optB88-vdW//rev-vdW-DF2 gives adsorbed H atom on CO-precovered Ir(111), CO precoverage 5.6 × 10¹⁴ cm⁻² (surface cell area 1.61 nm²) (remark: the same calculation in rev-vdW-DF2 missed its lab check on clean surfaces) a formation energy referenced to gas-phase H2 of -0.42 eV.

HISS gives Cl_O in amorphous Ga-Zn oxide (Ga:Zn = 1:2) (O site with bonds to Ga (1.83, 1.85 Å) and Zn (1.99 Å) before defect formation, ε_F at the CBM, μ = ½E(Cl2) and ½E(O2)) (remark: a learned potential made the glass; not checked against measurements; one site in one model; includes a lasting rearrangement of the glass) a ΔE_f (charge +1) of 2.75 eV and a ΔE_f (charge -1) of 3.80 eV.

r2SCAN predicts that an interstitial N2 molecule in amorphous InGaZnO4 of low density (5.53 g/cm³) (at a site beside a void where it rests at charge 0 as an N2 molecule, with N bonded to no metal, and N bonded to no metal, Fermi level at the conduction band minimum, against N2 gas) (remark: a learned potential made the glass; not checked against measurements; without dispersion; one site in one model) has a ΔE_f (charge 0) of -0.13 eV.

optB88-vdW//rev-vdW-DF2 gives RuCl2(CO)2 adsorbed on Ru(0001) precovered with 9.8 O per nm² (1.02 nm² cell) (remark: the same calculation in rev-vdW-DF2 missed its lab check on clean surfaces) a ΔE_f (vs. Ru(s), CH4(g), H2O(g), HCl(g), H2(g)) of 1.91 eV and an adsorption energy relative to that on the clean surface (positive = destabilized) of 2.34 eV.

RPBE//rev-vdW-DF2 predicts that Mo((CH3)3CN)2(N(CH3)2)2(NH3) adsorbed on Mo/N-terminated β-Mo2N(001) (remark: the same calculation in rev-vdW-DF2 missed its lab check; the program warned about an electronic state) has an E_f (vs. Mo(s), CH4(g), NH3(g), H2(g)) of 12.55 eV.

rev-vdW-DF2 predicts that atomic oxygen bound to Rh(111) in the presence of 1.9 preadsorbed acac ligands per nm² (1.57 nm² cell, acac: acetylacetonate) (remark: this method missed its lab check on clean surfaces) has an E_f (vs. H2O(g), H2(g)) of 0.26 eV.

HSE06 predicts that N_O in amorphous In-Zn oxide (In:Zn = 1:1) (at an O site originally bonded to Zn at 1.96 Å, In at 2.09 Å, In at 2.14 Å, Zn at 2.22 Å, Fermi level at the conduction band minimum, against ½N2 and ½O2) (remark: a learned potential made the glass; not checked against measurements, and a related check on crystals missed; one site in one model; includes a lasting rearrangement of the glass) has a ΔE_f (charge +1) of 4.83 eV.

r2SCAN+rVV10//rev-vdW-DF2 gives Ti(HCl)(NH2)Cp adsorbed on N/Ti-terminated TiN(100) (remark: the same calculation in rev-vdW-DF2 missed its lab check; some starts fell apart, so it may be short-lived) a ΔE_f (vs. Ti(s), CH4(g), HCl(g), NH3(g), H2(g)) of 5.04 eV.